First-principles data

Task: estimate the r²SCAN+U result for CoY₂GeO₆ [P2₁/c, No. 14].
Answer: elastic stiffness C46 -0.9 GPa

Task: estimate the r2SCAN result for PdRuZr₂Sb₂ [I4̄2d, No. 122].
Answer: elastic stiffness C11 218 GPa, elastic stiffness C12 100 GPa, elastic stiffness C13 101 GPa, elastic stiffness C33 223 GPa, elastic stiffness C44 67.3 GPa and elastic stiffness C66 65.4 GPa

Task: estimate the r2SCAN result for ordered Cd₀.₅Zn₀.₅S₂C₂N₂ [I4̄, No. 82].
Answer: elastic stiffness C16 -0.6 GPa

Q: What does r2SCAN give for Nb₃Sc₁₁O₂₄ [P1, No. 1]?
A: The elastic stiffness C11 is 341 GPa, the elastic stiffness C12 is 107 GPa, the elastic stiffness C13 is 115 GPa, the elastic stiffness C22 is 333 GPa, the elastic stiffness C23 is 106 GPa and the elastic stiffness C33 is 311 GPa.